[ωB97X-D3(BJ)] gaseous MnCp(CO)(NH3)⁺, sextet, cation of: ammine(carbonyl)(cyclopentadienyl)manganese (remark: a ground state's spin is unsure): net Hirshfeld charge on the Mn atom = 0.43 e, Cp ligand charge (Hirshfeld) = 0.02 e, sum of Hirshfeld atomic charges over the CO ligand = 0.20 e, net charge on the ammine ligand from Hirshfeld population analysis = 0.34 e, net Hirshfeld spin population at the Mn site = 4.55, total Hirshfeld spin population of the C5H5 fragment = 0.30
[ωB97X-D3(BJ)] gaseous Mn(iPr-amd)2⁺, quintet, cation of: bis(N,N'-diisopropylacetamidinato)manganese: net Hirshfeld charge on the Mn atom = 0.55 e, least positive Hirshfeld charge on one N,N'-diisopropylacetamidinato ligand = 0.21 e, most positive Hirshfeld charge on one N,N'-diisopropylacetamidinato ligand = 0.23 e, net Hirshfeld spin population at the Mn site = 3.75, lowest Hirshfeld spin population on one N,N'-diisopropylacetamidinato ligand = 0.12, highest Hirshfeld spin population on one N,N'-diisopropylacetamidinato ligand = 0.13